Crystal  Symmetry  Functional  Result
DyCo₆Ge₆  P6/mmm, no. 191  r2SCAN  (ρλ)_max (worst transport axis) 55.6 ×10⁻¹⁶ Ω m²
LaGa₄Al₂  Immm, no. 71  r2SCAN  average interband ε₂ between 800 and 2500 nm 39
Mg₄NiRh₃  R3̄m, no. 166  r2SCAN  ΔH_f -0.40 eV/atom
HgGeS  Pmmn  r2SCAN+rVV10  onset of interband transitions 0.85 eV; solar energy absorption of an opaque layer 52 %; VLT (10 nm film) 15 %; width of the photon-energy range with hyperbolic dispersion 0.00 eV; average interband ε₂ between 800 and 2500 nm 4.7
RbHgFe₂Cl₈  C2/m, no. 12  r2SCAN+U+rVV10  size of the spin moment per mercury atom with spin-orbit interaction included 0.29 μB; size of the spin moment per iron atom with spin-orbit interaction included 3.84 μB; net μ_spin (SOC) 9.00 μB per formula unit
Na₂(NH₃)₂B₁₂H₁₂  P3̄m1, no. 164  r2SCAN+rVV10  size of the N NMR quadrupolar coupling C_Q 3.75 MHz; highest-frequency N NQR line 2.82 MHz
TlCuMnSe2  I-4m2  r2SCAN  AFM–PM transition temperature T_N 205 K; magnetic ordering temperature in the mean-field approximation 481 K; Curie–Weiss temperature -475 K; magnon bandwidth W 54 meV; speed of the fastest magnons 23 km s⁻¹; lowest magnon velocity 0.26 km s⁻¹
Co2AlSi  P4/mmm  r2SCAN  ε″ (interband, 3 eV) 14; ε″ (interband, 5 eV) 7.0
Na2CdSiO4  I-4  r2SCAN shifted to the HSE06 gap  long-wavelength index of refraction 1.64; ion-clamped dielectric constant 2.68; index of refraction at 589 nm 1.66; static electronic birefringence 0.019; 589 nm birefringence 0.021; Abbe number 38
TaNi₁₄Al  P4/mmm, no. 123  r2SCAN  saturation magnetisation μ_0M_s 0.43 T; degree of spin polarisation at the Fermi energy -77 %
KTlTcBr₆  P3̄1c, no. 163  r2SCAN+rVV10  size of the Br NMR quadrupolar coupling C_Q 252 MHz; highest-frequency Br NQR line 127 MHz
Bi2PtIrO8  P2/m  r2SCAN  V/N 13.2 Å3/atom
Ca6BiO8  Fm-3m  r2SCAN  unscreened free-carrier plasma energy ħω_p 1.42 eV; position of the lowest plasmon resonance 0.71 eV; onset of interband transitions 2.91 eV; width Δ(ħω) of the transparency band above the plasmon 2.20 eV; solar energy absorption of an opaque layer 89 %; VLT (10 nm film) 97 %
Ca₃Ir₂C  C2/c, no. 15  r2SCAN  wavelength of the dip in reflectivity 470 nm; dip reflectivity R_dip 37 %
AcIO₅  C2/c, no. 15  HSE06  calculated smallest valence-to-conduction band separation at the same k-point 3.26 eV; calculated fundamental gap including spin–orbit effects 3.16 eV; calculated direct gap E_g,dir with spin-orbit coupling included 3.28 eV
Cr₂P₅O₁₆  P2/c, no. 13  r2SCAN+U shifted to the HSE06 gap  calculated absorption onset relative to the band gap 0.00 eV; direct absorption onset at α = 10 μm⁻¹ 0.75 eV; 589 nm absorption coefficient due to k-conserving transitions 2.8 per μm; η_max of an ideal 0.5 μm thick solar cell (direct transitions only) 15.4 %